Computed values

crystal  system  theory  remark  areal density of contacts from the film's O to the electrode's Ir [per nm²]  shortest length of contacts from the film's O to the electrode's Ir [Å]  mean length of contacts from the film's O to the electrode's Ir [Å]  areal density of contacts from the film's Zr to the electrode's Ir [per nm²]  shortest length of contacts from the film's Zr to the electrode's Ir [Å]  mean length of contacts from the film's Zr to the electrode's Ir [Å]
FE Hf0.5Zr0.5O2(111) (Pca2_1) between (111)-oriented iridium plates with no voltage across them  6 cation planes thick, ordered alloy, fcc Ir strained to fit the film, abrupt single-domain model, polarization counted from cubic fluorite, with 1/2 H added for each outermost cation at its top interface, polarized away from the top interface, at the interface that the polarization points toward  r²SCAN+rVV10  not checked against measurements  6.6  2.03  2.09  15.5  2.87  3.32